DFT results

At the HSE06 level, RaPtBr5Cl (Cm) shows a ΔE_f of -1.19 eV atom⁻¹.

At the r²SCAN level, BaSrRu2O6 (I-42m) shows a ΔE_f of -2.02 eV atom⁻¹.

At the HSE06 level, Ga₂Al₂InBP₆ (Cm) shows a ΔE_f of -0.38 eV atom⁻¹.

At the r2SCAN+SOC level, La2PTe (R3m) (remark: doubtful: it includes the strain energy of another functional's geometry) shows a ΔE_f of -1.85 eV atom⁻¹.